r²SCAN run on ZnGa2GeN4 [Pmn21] finished: Debye sound velocity = 4.69 km s⁻¹, maximum sound velocity over all directions = 8.02 km s⁻¹, lowest elastic wave velocity along any direction = 3.86 km s⁻¹, polycrystalline specific acoustic impedance ρv_L = 45.3 MRayl, Cahill–Watson–Pohl κ_L,min at T = 300 K = 1.36 W/mK